DFT results

Task: estimate the HSE06 on r²SCAN geometries result for an O vacancy (charge +1; the missing O was bonded to 1 In and 2 Ga; nearest metals Ga at 1.8 Å, In at 2.0 Å, Ga at 2.2 Å, Zn at 3.0 Å and In at 3.2 Å) in amorphous multicomponent oxide with In, Ga and Zn cations in a mole ratio of 2:3:1 (remark: not checked against measurements; a learned potential made the glass; this form is never the stable one in HSE06).
Answer: standard deviation of the complete electron paramagnetic resonance line shape from hyperfine coupling to indium, gallium and hydrogen nuclei 100.3 mT, standard deviation of the full EPR spectrum due to In, Ga and H hyperfine splittings excluding the largest-contributing nucleus 51.8 mT and PR_spin (fraction of cell, ≈170 atoms) 0.042

Task: estimate the LAK on r²SCAN geometries result for an O vacancy (charge +1; the missing O was bonded to 2 Ga and 1 Zn; nearest metals Ga at 1.7 Å, Ga at 1.7 Å, Zn at 2.1 Å, Zn at 3.6 Å and Zn at 3.8 Å) in amorphous oxide of Ga and Zn in the atomic ratio 2:1 (remark: not checked against measurements; a learned potential made the glass; this form is never the stable one in HSE06).
Answer: standard deviation of the complete electron paramagnetic resonance line shape from hyperfine coupling to indium, gallium and hydrogen nuclei 50.5 mT, standard deviation of the full EPR spectrum due to In, Ga and H hyperfine splittings excluding the largest-contributing nucleus 12.6 mT and PR_spin (fraction of cell, ≈170 atoms) 0.055

Q: What does LAK on r²SCAN geometries give for an O vacancy holding one H (charge 0; as H on metal; the missing O was bonded to 3 Ga; nearest metals Ga at 2.1 Å, Ga at 2.3 Å, Ga at 2.5 Å, Ga at 3.2 Å and In at 3.4 Å) in amorphous oxide of In and Ga in the atomic ratio 1:5 (remark: not checked against measurements; a learned potential made the glass; this form is never the stable one in HSE06)?
A: The standard deviation of the complete electron paramagnetic resonance line shape from hyperfine coupling to indium, gallium and hydrogen nuclei is 111.2 mT, the standard deviation of the full EPR spectrum due to In, Ga and H hyperfine splittings excluding the largest-contributing nucleus is 11.9 mT and the PR_spin (fraction of cell, ≈180 atoms) is 0.031.

Task: estimate the LAK on r²SCAN geometries result for an O vacancy with one H 2.7 Å away (charge 0; as H on metal; the missing O was bonded to 1 In, 1 Ga and 2 Zn; the metals nearest to the vacant site are Ga at 1.7 Å, In at 2.0 Å, Zn at 2.8 Å, Zn at 3.0 Å and Zn at 3.0 Å) in amorphous In-Ga-Zn oxide (In:Ga:Zn = 3:1:2) (remark: not checked against measurements; a learned potential made the glass; it may ionize in a larger cell; this form is never the stable one in HSE06).
Answer: standard deviation of the complete electron paramagnetic resonance line shape from hyperfine coupling to indium, gallium and hydrogen nuclei 88.0 mT, standard deviation of the full EPR spectrum due to In, Ga and H hyperfine splittings excluding the largest-contributing nucleus 45.5 mT and PR_spin (fraction of cell, ≈170 atoms) 0.043

Q: What does r2SCAN meta-GGA give for an O vacancy holding one H (charge 0; as H on metal; the missing O was bonded to 1 In, 1 Ga and 1 Zn; nearest metals Zn at 1.7 Å, Ga at 1.8 Å, In at 2.3 Å, Zn at 3.4 Å and Zn at 3.5 Å) in amorphous multicomponent oxide with In, Ga and Zn cations in a mole ratio of 5:1:6 (remark: not checked against measurements; a learned potential made the glass; it may ionize in a larger cell; this form is never the stable one in HSE06)?
A: The standard deviation of the complete electron paramagnetic resonance line shape from hyperfine coupling to indium, gallium and hydrogen nuclei is 70.5 mT, the standard deviation of the full EPR spectrum due to In, Ga and H hyperfine splittings excluding the largest-contributing nucleus is 13.5 mT and the PR_spin (fraction of cell, ≈160 atoms) is 0.044.

Q: What does r2SCAN meta-GGA give for an O vacancy holding one H (charge 0; as H on metal; the missing O was bonded to 2 Ga and 2 Zn; nearest metals Zn at 1.8 Å, Ga at 1.9 Å, Ga at 2.0 Å, Zn at 2.2 Å and Ga at 3.3 Å) in amorphous oxide of Ga and Zn in the atomic ratio 5:1 (remark: not checked against measurements; a learned potential made the glass; it may ionize in a larger cell; this form is never the stable one in HSE06)?
A: The standard deviation of the complete electron paramagnetic resonance line shape from hyperfine coupling to indium, gallium and hydrogen nuclei is 156.6 mT, the standard deviation of the full EPR spectrum due to In, Ga and H hyperfine splittings excluding the largest-contributing nucleus is 12.7 mT and the PR_spin (fraction of cell, ≈170 atoms) is 0.024.

Task: estimate the LAK on r²SCAN geometries result for an O vacancy holding one H (charge 0; as H on metal; the missing O was bonded to 1 Ga and 3 Zn; nearest metals Ga at 2.0 Å, Zn at 2.0 Å, Zn at 2.5 Å, Zn at 2.5 Å and Zn at 2.8 Å) in amorphous oxide of Ga and Zn in the atomic ratio 1:2 (remark: not checked against measurements; a learned potential made the glass; this form is never the stable one in HSE06).
Answer: standard deviation of the complete electron paramagnetic resonance line shape from hyperfine coupling to indium, gallium and hydrogen nuclei 1.8 mT, standard deviation of the full EPR spectrum due to In, Ga and H hyperfine splittings excluding the largest-contributing nucleus 0.9 mT and PR_spin (fraction of cell, ≈160 atoms) 0.042

Task: estimate the HSE06 on r²SCAN geometries result for an O vacancy with one H 3.4 Å away (charge 0; as H on metal; the missing O was bonded to 1 Ga and 3 Zn; the metals nearest to the vacant site are Ga at 1.6 Å, Zn at 1.9 Å, Zn at 2.4 Å, Zn at 2.5 Å and Zn at 3.3 Å) in amorphous Ga-Zn oxide (Ga:Zn = 1:5) (remark: not checked against measurements; a learned potential made the glass; the structure isn't a minimum in HSE06; this form is never the stable one in HSE06).
Answer: standard deviation of the complete electron paramagnetic resonance line shape from hyperfine coupling to indium, gallium and hydrogen nuclei 51.9 mT, standard deviation of the full EPR spectrum due to In, Ga and H hyperfine splittings excluding the largest-contributing nucleus 0.2 mT and PR_spin (fraction of cell, ≈150 atoms) 0.046

Q: What does r2SCAN meta-GGA give for an O vacancy holding one H (charge 0; as H on metal; the missing O was bonded to 1 Ga and 2 Zn; nearest metals Ga at 1.9 Å, Zn at 2.0 Å, Zn at 2.3 Å, In at 2.8 Å and Zn at 3.5 Å) in amorphous multicomponent oxide with In, Ga and Zn cations in a mole ratio of 1:1:4 (remark: not checked against measurements; a learned potential made the glass; it may ionize in a larger cell; this form is never the stable one in HSE06)?
A: The standard deviation of the complete electron paramagnetic resonance line shape from hyperfine coupling to indium, gallium and hydrogen nuclei is 485.7 mT, the standard deviation of the full EPR spectrum due to In, Ga and H hyperfine splittings excluding the largest-contributing nucleus is 8.5 mT and the PR_spin (fraction of cell, ≈160 atoms) is 0.034.

Task: estimate the HSE06 on r²SCAN geometries result for an O vacancy with one H 2.7 Å away (charge 0; as H on metal; the missing O was bonded to 1 In and 3 Zn; the metals nearest to the vacant site are Zn at 1.8 Å, Zn at 1.9 Å, Zn at 1.9 Å, In at 2.6 Å and In at 2.9 Å) in amorphous oxide of In and Zn in the atomic ratio 1:2 (remark: not checked against measurements; a learned potential made the glass; it may ionize in a larger cell; this form is never the stable one in HSE06).
Answer: standard deviation of the complete electron paramagnetic resonance line shape from hyperfine coupling to indium, gallium and hydrogen nuclei 17.4 mT, standard deviation of the full EPR spectrum due to In, Ga and H hyperfine splittings excluding the largest-contributing nucleus 13.7 mT and PR_spin (fraction of cell, ≈160 atoms) 0.064

Q: What does r2SCAN meta-GGA give for an O vacancy with one H 3.5 Å away (charge 0; as H on metal; the missing O was bonded to 1 Ga and 3 Zn; the metals nearest to the vacant site are Zn at 1.6 Å, Zn at 2.0 Å, Zn at 2.0 Å, Zn at 2.2 Å and Zn at 3.2 Å) in amorphous multicomponent oxide with In, Ga and Zn cations in a mole ratio of 2:1:3 (remark: not checked against measurements; a learned potential made the glass; this form is never the stable one in HSE06)?
A: The standard deviation of the complete electron paramagnetic resonance line shape from hyperfine coupling to indium, gallium and hydrogen nuclei is 21.0 mT, the standard deviation of the full EPR spectrum due to In, Ga and H hyperfine splittings excluding the largest-contributing nucleus is 17.8 mT and the PR_spin (fraction of cell, ≈160 atoms) is 0.082.

Task: estimate the HSE06 on r²SCAN geometries result for an O vacancy holding one H (charge 0; as H on metal; the missing O was bonded to 1 In and 2 Ga; nearest metals Ga at 1.7 Å, Ga at 1.9 Å, Ga at 3.0 Å, Ga at 3.2 Å and In at 3.3 Å) in amorphous oxide of In and Ga in the atomic ratio 1:2 (remark: not checked against measurements; a learned potential made the glass; it may ionize in a larger cell; this form is never the stable one in HSE06).
Answer: standard deviation of the complete electron paramagnetic resonance line shape from hyperfine coupling to indium, gallium and hydrogen nuclei 309.0 mT, standard deviation of the full EPR spectrum due to In, Ga and H hyperfine splittings excluding the largest-contributing nucleus 48.3 mT and PR_spin (fraction of cell, ≈180 atoms) 0.046

Task: estimate the LAK on r²SCAN geometries result for an O vacancy holding one H (charge 0; as H on metal; the missing O was bonded to 3 Ga; nearest metals Ga at 2.0 Å, Ga at 2.1 Å, Ga at 2.1 Å, Ga at 3.0 Å and Ga at 3.2 Å) in amorphous Ga2O3 (remark: not checked against measurements; a learned potential made the glass; this form is never the stable one in HSE06).
Answer: standard deviation of the complete electron paramagnetic resonance line shape from hyperfine coupling to indium, gallium and hydrogen nuclei 145.4 mT, standard deviation of the full EPR spectrum due to In, Ga and H hyperfine splittings excluding the largest-contributing nucleus 3.7 mT and PR_spin (fraction of cell, ≈180 atoms) 0.023

Task: estimate the HSE06 on r²SCAN geometries result for an O vacancy holding one H (charge 0; as H on metal; the missing O was bonded to 1 In, 2 Ga and 1 Zn; nearest metals Zn at 1.7 Å, Ga at 1.9 Å, Ga at 2.3 Å, In at 2.7 Å and Ga at 3.2 Å) in amorphous In-Ga-Zn oxide (In:Ga:Zn = 1:3:6) (remark: not checked against measurements; a learned potential made the glass; it may ionize in a larger cell; this form is never the stable one in HSE06).
Answer: standard deviation of the complete electron paramagnetic resonance line shape from hyperfine coupling to indium, gallium and hydrogen nuclei 99.9 mT, standard deviation of the full EPR spectrum due to In, Ga and H hyperfine splittings excluding the largest-contributing nucleus 37.0 mT and PR_spin (fraction of cell, ≈150 atoms) 0.042